Computed values

formula & space group & theory & E$_f$ [eV atom⁻¹] & expt. \\
\hline
GaBe$_3$AsTe$_3$ & R3m & DFT (r2SCAN) & -0.5 & - \\
PdPtS2 & Pmmm & DFT (r2SCAN) & -0.5 & - \\
V$_5$C$_4$ & I4/m & DFT (r2SCAN) & -0.6 & - \\
NbBa$_2$TlO$_6$ & R$\bar{3}$ & hybrid DFT (HSE06) & -2.4 & - \\
CdPt$_2$Ca$_5$ & I4/mcm & DFT (r2SCAN) & -0.7 & - \\
WPb$_2$O$_5$ & C2/m & DFT (r2SCAN) & -1.9 & - \\
GeCH6 & R3 & r²SCAN+D4 & 0.0 & - \\
MnSrAs$_2$ & Imm2 & DFT (r2SCAN) & -0.9 & - \\
Pt$_2$ThLu & Pmn2$_1$ & DFT (r2SCAN) & -1.3 & - \\
CoNiTlSe$_2$ & I$\bar{4}$m2 & r²SCAN+rVV10 & -0.3 & - \\
CoCO$_3$ & R$\bar{3}$c & DFT-PBE & -1.1 & formation enthalpy -723 kJ/mol \\
ThRb$_2$F$_6$ & P$\bar{6}$2m & DFT (r2SCAN) & -3.9 & - \\